[DFT (LDA)] zinc-blende AlAs(110) surface, film 4.0 angstroms in thickness: γ_surf = 0.75 J/m^2
[PET-OMAD-S (machine-learned potential)] In4AlGaAs6 [Cm], (010) surface, 12.6 Å film: γ_surf = 0.54 J/m^2
[PET-OMAD-S (machine-learned potential)] ZrTiN2(11-20) surface [R-3m], film 7.8 angstroms in thickness: γ_surf = 2.82 J/m^2
[DFT-PBEsol] B20 CoGe [P213], (001) surface, 6.9 Å film: γ_surf = 1.60 J/m^2
[MS2] SnGeSeTe [R3m], (11-20) surface, 6.3 Å film (remark: doubtful: it includes the strain energy of another functional's geometry): γ_surf = 0.40 J/m^2
[r²SCAN+D3(BJ)] Ca2NH(10-10) surface [P-3m1], film 15.0 angstroms in thickness (remark: doubtful: it includes the strain energy of another functional's geometry): γ_surf = 1.06 J/m^2
[LDA (VWN)] omega-phase Ti(11-20) surface, film 11.3 angstroms in thickness (remark: doubtful: it includes the strain energy of another functional's geometry): γ_surf = 2.31 J/m^2; vs lab value: Ti (P63/mmc): mean surface energy = 1.7 J/m²
[DFT-PBEsol] AuInTe2 [P3m1], (11-20) surface, 4.5 Å film: γ_surf = 0.17 J/m^2
[r²SCAN+rVV10] TiGeSi(001) surface [C2/c], film 10.8 angstroms in thickness (remark: doubtful: it includes the strain energy of another functional's geometry): γ_surf = 2.01 J/m^2
[DFT-PBE] HfSiTe4(110) surface [Cmc2_1], film 11.4 angstroms in thickness: γ_surf = 0.53 J/m^2
[DFT (LDA)] hexagonal GaN(10-10) surface, film 5.5 angstroms in thickness (remark: doubtful: it includes the strain energy of another functional's geometry): γ_surf = 1.76 J/m^2
[MACE-MPA-0 (machine-learned potential)] CaFe2PAs [I4mm], (100) surface, 5.7 Å film: γ_surf = 1.57 J/m^2
[PBEsol+D3(BJ)] MgPbO2(100) surface [P4/nmm], film 9.6 angstroms in thickness (remark: doubtful: it includes the strain energy of another functional's geometry): γ_surf = 1.18 J/m^2
[DFT-PBEsol] SnGe4C [P3m1], (11-20) surface, 5.8 Å film: γ_surf = 0.28 J/m^2
[PET-OMAD-S (machine-learned potential)] Ge3SSeTe(11-20) surface [P3m1], film 9.9 angstroms in thickness: γ_surf = 0.41 J/m^2
[DFT (r2SCAN)] L10 IrV(110) surface, film 5.8 angstroms in thickness (remark: doubtful: it includes the strain energy of another functional's geometry): γ_surf = 3.22 J/m^2
[DFT-PBE] Mo(110) surface [Im-3m], film 11.2 angstroms in thickness: γ_surf = 2.87 J/m^2; vs lab value: Mo (Im-3m): mean surface energy = 1.96 J/m² (solid-vapor, at the melting point)
[DFT-PBE] B2 NiAl(110) surface [Pm-3m], film 6.1 angstroms in thickness (remark: doubtful: it includes the strain energy of another functional's geometry): γ_surf = 1.54 J/m^2
[DFT-PBE] ZrTiSi4(110) surface [F222], film 8.6 angstroms in thickness: γ_surf = 1.98 J/m^2
[DFT-PBEsol] YCo2Ge2 [I4/mmm], (100) surface, 5.9 Å film: γ_surf = 2.06 J/m^2
[optB86b-vdW] Zr6CN5(100) surface [C2/m], film 4.9 angstroms in thickness (remark: doubtful: it includes the strain energy of another functional's geometry): γ_surf = 3.00 J/m^2
[DFT (r2SCAN)] half-Heusler TiCoSb(110) surface, film 8.3 angstroms in thickness: γ_surf = 1.90 J/m^2
[DFT-PBEsol] Pb3Sn2SSe4 [R3m], (11-20) surface, 6.4 Å film: γ_surf = 0.48 J/m^2
[MACE-MPA-0 (machine-learned potential)] PtAuIn4(11-20) surface [R-3m], film 9.3 angstroms in thickness: γ_surf = 0.64 J/m^2